First-principles data

- C3≡Si• dangling bond near the SiO2/4H-SiC(11-20) interface, Δz = 0.8 Å into 4H-SiC from interface 1: DFT-r2SCAN (remark: one site in one model; shallow levels aren't counted) trap charge state in equilibrium with EF at Ev of 4H-SiC 1 e, lowest-formation-energy charge state at the 4H-SiC conduction band minimum -1 e